DFT results

Crystal  Space group  Case  Method  Surface energy [J/m^2]
Mg14Cd6Zn14SnSe35  Cm  (201) surface  r²SCAN  0.50